Simulation summary

Q: What does SCAN+rVV10 give for I_S in triclinic Al1 P1 S1 Se3 (space group P1) (1-in-8 replacement)?
A: The cell spin magnetic moment is 0.998 μB and the max. atomic spin moment ms is 0.223 μB.

Q: What does r2SCAN give for V_F (q = 0) in hexagonal Bi1 F1 S1 (space group P63mc) (calculated in a cell of 24 atoms) (remark: doubtful: the moment doesn't fit the electron count, so bands are partly filled on this k-mesh)?
A: The cell spin magnetic moment is 0.889 μB and the max. atomic spin moment ms is 0.206 μB.

Task: estimate the r2SCAN result for Bi_S (site 2 of 3) in orthorhombic Na1 P2 S6 Sc1 (space group Fdd2) (1-in-24 replacement).
Answer: cell spin magnetic moment 1 μB and max. atomic spin moment ms 0.293 μB

Q: What does r2SCAN give for S substituting for Br in KHBr2 (space group I4/mcm) (1 in 16)?
A: The cell spin magnetic moment is 1 μB and the max. atomic spin moment ms is 0.169 μB.

Q: What does r2SCAN give for Cl substituting for F (next to 1 Co) in BiCo2F9 (space group P321) (1 in 27) (remark: not the ground state)?
A: The cell spin magnetic moment is 24 μB and the max. atomic spin moment ms is 3.189 μB.

Task: estimate the EV93 result for S_N in tetragonal ADA (H6AsNO4) (1-in-4 replacement) (remark: doubtful).
Answer: cell spin magnetic moment 0.003 μB

Q: What does TASK give for V_F (q = 0) in tetragonal KBrF4 (potassium tetrafluorobromate) (space group I4/mcm) (calculated in a cell of 24 atoms)?
A: The cell spin magnetic moment is 1 μB and the max. atomic spin moment ms is 0.443 μB.

Q: What does MS-PBEl give for V_In (q = 0) (next to 4 P) in monoclinic Al3 In2 P2 Sb3 (space group Cm) (calculated in a cell of 30 atoms) (remark: doubtful: the moment doesn't fit the electron count, so bands are partly filled on this k-mesh)?
A: The cell spin magnetic moment is 1.225 μB and the max. atomic spin moment ms is 0.288 μB.